First-principles data

rutile GeO2, clean (110) surface, ordered monolayer of the amine C18H39N (R-NH2 → RNH2*, R = octadecyl); r2SCAN+rVV10 on rev-vdW-DF2 geometries (remark: not checked against measurements; sensitive to the slab's thickness; a small difference, which magnifies errors; at one density or more, not every molecule is bonded to the surface); differential reaction energy per molecule from 3.74 to 4.20 molecules/nm² (negative = favorable) -1.4 eV
ZrO2(-111) (monoclinic, clean surface), ordered monolayer of the phosphonic acid C12H11O3P (R-PO(OH)2 → RPO3H* + H*, R = biphenyl-4-yl, H* on a surface anion); BEEF-vdW on rev-vdW-DF2 geometries (remark: not checked against measurements; a small difference, which magnifies errors; at one density or more, a proton has passed between the heads, so the equation gives their average form; at one density or more, protons moved, so the layer isn't quite the equation's product); differential reaction energy per molecule from 2.25 to 4.51 molecules/nm² (negative = favorable) -1.2 eV
rutile SnO2, clean (110) surface, ordered monolayer of the carboxylic acid C9H18O2 (R-COOH → RCOO* + H*, R = octyl, H* on a surface anion); optB88-vdW on rev-vdW-DF2 geometries (remark: not checked against measurements; sensitive to the slab's thickness; a small difference, which magnifies errors); differential reaction energy per molecule from 2.33 to 3.11 molecules/nm² (negative = favorable) -2.9 eV
bare (110) surface of NiAl, ordered monolayer of the thiol C11H22S (R-SH → RS* + ½ H2, R = undec-10-enyl); r2SCAN+rVV10 on rev-vdW-DF2 geometries (remark: not checked against measurements; a small difference, which magnifies errors); differential reaction energy per molecule from 3.46 to 4.33 molecules/nm² (negative = favorable) -1.8 eV
rutile TiO2, clean (110) surface, ordered monolayer of the thiol C7H8S (R-SH → RS* + H*, R = benzyl, H* on a surface anion); optB88-vdW on rev-vdW-DF2 geometries (remark: not checked against measurements; sensitive to the slab's thickness; a small difference, which magnifies errors; at one density or more, protons moved, so the layer isn't quite the equation's product); differential reaction energy per molecule from 2.61 to 3.49 molecules/nm² (negative = favorable) -1.9 eV
bare Pt(111), ordered monolayer of the phosphonic acid C18H39O3P (R-PO(OH)2 → RPO3H* + ½ H2, R = octadecyl); rev-vdW-DF2 (remark: not checked against measurements; a small difference, which magnifies errors; at one density or more, includes a rearrangement of the surface); differential reaction energy per molecule from 4.28 to 5.00 molecules/nm² (negative = favorable) -2.0 eV
clean Pd(111), ordered monolayer of the carboxylic acid C19H38O2 (R-COOH → RCOO* + ½ H2, R = octadecyl); r2SCAN+rVV10 on rev-vdW-DF2 geometries (remark: not checked against measurements; r2SCAN+rVV10's magnetism here may be an artefact; a small difference, which magnifies errors); differential reaction energy per molecule from 3.81 to 4.36 molecules/nm² (negative = favorable) -2.3 eV; differential reaction energy per molecule from 4.36 to 5.09 molecules/nm² (negative = favorable) -0.6 eV
clean Re(0001), ordered monolayer of the phosphonic acid C12H27O3P (R-PO(OH)2 → RPO3H* + ½ H2, R = dodecyl); optB88-vdW on rev-vdW-DF2 geometries (remark: not checked against measurements; a small difference, which magnifies errors); differential reaction energy per molecule from 3.81 to 4.36 molecules/nm² (negative = favorable) -4.3 eV; differential reaction energy per molecule from 4.36 to 5.08 molecules/nm² (negative = favorable) -3.6 eV
clean Rh(111), ordered monolayer of the thiol C12H10S (R-SH → RS* + ½ H2, R = biphenyl-4-yl); r2SCAN+rVV10 on rev-vdW-DF2 geometries (remark: not checked against measurements; a small difference, which magnifies errors); differential reaction energy per molecule from 3.22 to 4.02 molecules/nm² (negative = favorable) -2.5 eV; differential reaction energy per molecule from 4.02 to 4.60 molecules/nm² (negative = favorable) -1.3 eV
clean Ta(110), ordered monolayer of the phosphonic acid C12H11O3P (R-PO(OH)2 → RPO3H* + ½ H2, R = biphenyl-4-yl); BEEF-vdW on rev-vdW-DF2 geometries (remark: not checked against measurements; a small difference, which magnifies errors); differential reaction energy per molecule from 3.72 to 4.35 molecules/nm² (negative = favorable) -2.5 eV
bare (110) surface of RuO2, ordered monolayer of the phosphonic acid C12H27O3P (R-PO(OH)2 → RPO3H* + H*, R = dodecyl, H* on a surface anion); rev-vdW-DF2 (remark: not checked against measurements; r2SCAN+rVV10's magnetism here may be an artefact; a small difference, which magnifies errors; at one density or more, not every molecule is bonded to the surface; at one density or more, protons moved, so the layer isn't quite the equation's product; at one density or more, without spin, though the layer may be magnetic; at one density or more, a proton has passed between the heads, so the equation gives their average form); differential reaction energy per molecule from 3.40 to 5.10 molecules/nm² (negative = favorable) -2.1 eV
bare (100) surface of ZrN, ordered monolayer of the thiol C4H10S (R-SH → RS* + ½ H2, R = butyl); optB88-vdW on rev-vdW-DF2 geometries (remark: not checked against measurements; a small difference, which magnifies errors); differential reaction energy per molecule from 3.18 to 3.82 molecules/nm² (negative = favorable) -2.4 eV; differential reaction energy per molecule from 3.82 to 4.77 molecules/nm² (negative = favorable) -2.4 eV
bare TiC(100), ordered monolayer of the thiol C6H6S (R-SH → RS* + ½ H2, R = phenyl); r2SCAN+rVV10 on rev-vdW-DF2 geometries (remark: not checked against measurements; a small difference, which magnifies errors); differential reaction energy per molecule from 3.06 to 3.57 molecules/nm² (negative = favorable) -0.8 eV; differential reaction energy per molecule from 3.57 to 4.29 molecules/nm² (negative = favorable) -0.1 eV
clean Ti(0001), ordered monolayer of the carboxylic acid C5H10O2 (R-COOH → RCOO* + ½ H2, R = butyl); r2SCAN+rVV10 on rev-vdW-DF2 geometries (remark: not checked against measurements; r2SCAN+rVV10's magnetism here may be an artefact; a small difference, which magnifies errors; at one density or more, a carboxylate has bent over, and binds through its carbon too; at one density or more, without spin, though the layer may be magnetic); differential reaction energy per molecule from 3.85 to 4.49 molecules/nm² (negative = favorable) -5.5 eV; differential reaction energy per molecule from 4.49 to 5.39 molecules/nm² (negative = favorable) -3.3 eV
bare θ-TaN(0001), ending in Ta, ordered monolayer of the carboxylic acid C19H38O2 (R-COOH → RCOO* + ½ H2, R = octadecyl); rev-vdW-DF2 (remark: not checked against measurements; the uncoated surface has a lower, rebuilt form; a small difference, which magnifies errors; at one density or more, a carboxylate has bent over, and binds through its carbon too; at one density or more, a packing with broken molecules is lower, so the layer may not last); differential reaction energy per molecule from 3.84 to 4.48 molecules/nm² (negative = favorable) -3.9 eV
4H-polytype SiC(0001) with every topmost Si atom bearing one OH, ordered monolayer of the aminosilane C14H16F17NSi (O-H* + R-SiMe2(NMe2) → O-SiMe2R* + HNMe2, R = 1H,1H,2H,2H-perfluorodecyl); rev-vdW-DF2 (remark: not checked against measurements; on the hexagonally stacked one of this polytype's two terraces; a small difference, which magnifies errors; at one density or more, the reference surface relaxed to a lower form); differential reaction energy per molecule from 2.04 to 2.44 molecules/nm² (negative = favorable) 0.1 eV; differential reaction energy per molecule from 2.44 to 3.05 molecules/nm² (negative = favorable) -0.8 eV
clean wurtzite ZnO(10-10), ordered monolayer of the phosphonic acid C12H24F3O3P (R-PO(OH)2 → RPO3H* + H*, R = 12,12,12-trifluorododecyl, H* on a surface anion); rev-vdW-DF2 (remark: not checked against measurements; a small difference, which magnifies errors; at one density or more, protons moved, so the layer isn't quite the equation's product); differential reaction energy per molecule from 2.39 to 2.98 molecules/nm² (negative = favorable) -4.3 eV; differential reaction energy per molecule from 2.98 to 3.98 molecules/nm² (negative = favorable) -2.9 eV
clean Ir(111), ordered monolayer of the phosphonic acid C2H7O3P (R-PO(OH)2 → RPO3H* + ½ H2, R = ethyl); BEEF-vdW on rev-vdW-DF2 geometries (remark: not checked against measurements; a thicker slab probably binds a little more strongly; a small difference, which magnifies errors); differential reaction energy per molecule from 3.93 to 4.49 molecules/nm² (negative = favorable) -0.4 eV; differential reaction energy per molecule from 4.49 to 5.24 molecules/nm² (negative = favorable) 0.3 eV
clean Ni(111), ordered monolayer of the sulfonic acid C8H18O3S (R-SO3H → RSO3* + ½ H2, R = octyl); rev-vdW-DF2 (remark: not checked against measurements; a small difference, which magnifies errors); differential reaction energy per molecule from 3.21 to 3.85 molecules/nm² (negative = favorable) -1.3 eV; differential reaction energy per molecule from 3.85 to 4.81 molecules/nm² (negative = favorable) -1.9 eV
bare tetragonal SrTiO3(001), TiO2-ended, ordered monolayer of the amine C10H6F17N (R-NH2 → RNH2*, R = 1H,1H,2H,2H-perfluorodecyl); optB88-vdW on rev-vdW-DF2 geometries (remark: not checked against measurements; a small difference, which magnifies errors); differential reaction energy per molecule from 1.65 to 2.20 molecules/nm² (negative = favorable) -2.1 eV; differential reaction energy per molecule from 2.20 to 3.30 molecules/nm² (negative = favorable) -2.2 eV
bare tetragonal W2N(001), of the β-Mo2N type, ordered monolayer of the thiol C18H38S (R-SH → RS* + ½ H2, R = octadecyl); rev-vdW-DF2 (remark: not checked against measurements; the uncoated surface has a lower, rebuilt form; a small difference, which magnifies errors); differential reaction energy per molecule from 3.64 to 5.46 molecules/nm² (negative = favorable) -3.4 eV
bare RuAl(110), ordered monolayer of the phosphonic acid C8H19O3P (R-PO(OH)2 → RPO3H* + ½ H2, R = octyl); rev-vdW-DF2 (remark: not checked against measurements; r2SCAN+rVV10's magnetism here may be an artefact; a small difference, which magnifies errors); differential reaction energy per molecule from 3.19 to 3.99 molecules/nm² (negative = favorable) -2.3 eV
Si(110), with one H on each top Si atom, ordered monolayer of the alkyne C20H38 (Si-H* + R-C≡CH → Si-CH=CHR*, R = octadecyl); rev-vdW-DF2 (remark: not checked against measurements; a small difference, which magnifies errors); differential reaction energy per molecule from 3.19 to 4.79 molecules/nm² (negative = favorable) -3.3 eV
clean hexagonal La2O3(0001), ordered monolayer of the carboxylic acid C19H38O2 (R-COOH → RCOO* + H*, R = octadecyl, H* on a surface anion); optB88-vdW on rev-vdW-DF2 geometries (remark: not checked against measurements; a small difference, which magnifies errors; at one density or more, includes a rearrangement of the surface); differential reaction energy per molecule from 2.99 to 3.74 molecules/nm² (negative = favorable) -4.7 eV; differential reaction energy per molecule from 3.74 to 4.99 molecules/nm² (negative = favorable) -1.9 eV